Computed values

We ran r²SCAN on CdTl4P4S (R3m, no. 160) and found that its lowest q = 0 optical phonon frequency ν_opt (minus sign if imaginary) is 25.28 cm-1.

When Zn7Sb (P-6m2, no. 187) is calculated with MACE-MPA-0 (machine-learned potential), the lowest q = 0 optical phonon frequency ν_opt (minus sign if imaginary) is -30.32 cm-1.

When HfTi2V6Mn3 (Immm) (-3.6% biaxial strain in the (001) plane, other dimensions held) is calculated with PET-OMat-S (machine-learned potential), the lowest q = 0 optical phonon frequency ν_opt (minus sign if imaginary) is 133.9 cm-1.

We ran PET-OMat-S+D3(BJ) (machine-learned potential) on MoSiGe (P3_212, no. 153) (under 3 GPa pressure) and found that its lowest q = 0 optical phonon frequency ν_opt (minus sign if imaginary) is 149.4 cm-1.

When ordered Ta0.5Nb0.5As0.5P1.5 (Cm, no. 8) is calculated with MACE-MPA-0 (machine-learned potential), the lowest q = 0 optical phonon frequency ν_opt (minus sign if imaginary) is 117.8 cm-1.

When ordered GaTe0.75Se0.25 (P3m1, no. 156) (under 4.5 GPa pressure) is calculated with rVV10, the lowest q = 0 optical phonon frequency ν_opt (minus sign if imaginary) is 28.49 cm-1.

When LiYPtSn (F-43m, no. 216) is calculated with PBEsol, the lowest q = 0 optical phonon frequency ν_opt (minus sign if imaginary) is 119.0 cm-1, the average lattice thermal conductivity at room temperature is 3.853 W/(m K), the Tr(κL)/3 at room temperature with zero isotopic mass variance is 3.909 W/(m K), the mean clamped-ion dielectric constant is 19.16, the isotropically averaged refractive index n(λ → ∞) is 4.377 and the linear birefringence (e-ray index minus o-ray index) is 0.000.

We ran MACE-MPA-0 (machine-learned potential) on Ir2CuZn (P4mm, no. 99) (uniaxially strained by +0.75% along [100]) and found that its lowest q = 0 optical phonon frequency ν_opt (minus sign if imaginary) is 105.8 cm-1.

We ran PBEsol on ordered AgAlSe1.5Te0.5 (C2, no. 5) (-2% equibiaxial strain in (001)) and found that its lowest q = 0 optical phonon frequency ν_opt (minus sign if imaginary) is 17.31 cm-1.

We ran PBEsol on Mg2ZnO3 (P4/nmm, no. 129) (uniaxially strained by +3% along [100]) and found that its lowest q = 0 optical phonon frequency ν_opt (minus sign if imaginary) is 109.1 cm-1, its average lattice thermal conductivity at room temperature is 11.20 W/(m K), its κL perpendicular to c at room temperature is 12.57 W/(m K), its c-axis phonon thermal conductivity κph at room temperature is 8.448 W/(m K) and its Tr(κL)/3 at room temperature with zero isotopic mass variance is 11.40 W/(m K).

When La2NiZn (Amm2, no. 38) (under 6 GPa pressure) is calculated with HSE06, the lowest q = 0 optical phonon frequency ν_opt (minus sign if imaginary) is 56.13 cm-1.

We ran PBEsol on BaSnF6 (R-3m) (-1% uniaxial strain along [11-20]) and found that its lowest q = 0 optical phonon frequency ν_opt (minus sign if imaginary) is -44.76 cm-1, its mean clamped-ion dielectric constant is 2.437 and its isotropically averaged refractive index n(λ → ∞) is 1.561.

We ran r2SCAN+D3(BJ) on BaZnOSe (P6_3mc, no. 186) and found that its lowest q = 0 optical phonon frequency ν_opt (minus sign if imaginary) is 48.41 cm-1, its mean clamped-ion dielectric constant is 4.971, its isotropically averaged refractive index n(λ → ∞) is 2.230 and its linear birefringence (e-ray index minus o-ray index) is -0.252.

When Mg2LaZn2 (I4/mmm, no. 139) (-1% equibiaxial strain in (110)) is calculated with vdW-DF2 (remark: doubtful: the differences between the cells may be largely numerical noise or rounding), the lowest q = 0 optical phonon frequency ν_opt (minus sign if imaginary) is 65.95 cm-1.

We ran PBEsol on TaAu (Cmme, no. 67) (under 10 GPa pressure) and found that its lowest q = 0 optical phonon frequency ν_opt (minus sign if imaginary) is 54.53 cm-1.

We ran PET-OMat-S (machine-learned potential) on BaAgGa6 (P4/mmm, no. 123) and found that its lowest q = 0 optical phonon frequency ν_opt (minus sign if imaginary) is 12.21 cm-1.

We ran r²SCAN on Ba3InO (Pm-3m) and found that its lowest q = 0 optical phonon frequency ν_opt (minus sign if imaginary) is 40.17 cm-1.

When ordered PbGe0.5Sn0.5 (Pmm2, no. 25) is calculated with LDA, the lowest q = 0 optical phonon frequency ν_opt (minus sign if imaginary) is 22.60 cm-1.

We ran r²SCAN on Ba3Al2MoO9 (P-3m1, no. 164) and found that its lowest q = 0 optical phonon frequency ν_opt (minus sign if imaginary) is 82.38 cm-1.

When PtTe5 (P2/m, no. 10) (under +3.38% shear between [010] and [100]) is calculated with r²SCAN, the lowest q = 0 optical phonon frequency ν_opt (minus sign if imaginary) is 36.86 cm-1.

We ran PBEsol on Sr3Y2O6 (I4/mmm) (on the lattice of Sr3Sc2O6) and found that its lowest q = 0 optical phonon frequency ν_opt (minus sign if imaginary) is -104.9 cm-1, its mean clamped-ion dielectric constant is 4.110, its isotropically averaged refractive index n(λ → ∞) is 2.027 and its linear birefringence (e-ray index minus o-ray index) is 0.019.

We ran SOGGA on Cd2Hg4STe5 (P3m1, no. 156) and found that its lowest q = 0 optical phonon frequency ν_opt (minus sign if imaginary) is 14.82 cm-1.

When discandium trisulfide (Sc2S3) (R-3c, no. 167) (+0.8% equibiaxial strain in (11-20)) is calculated with r²SCAN, the lowest q = 0 optical phonon frequency ν_opt (minus sign if imaginary) is 122.4 cm-1, the mean clamped-ion dielectric constant is 7.405 and the isotropically averaged refractive index n(λ → ∞) is 2.721.

We ran PET-OMat-S (machine-learned potential) on IrNiIn4 (P4/mmm, no. 123) (in the unit cell of IrNiSn4) and found that its lowest q = 0 optical phonon frequency ν_opt (minus sign if imaginary) is 76.38 cm-1.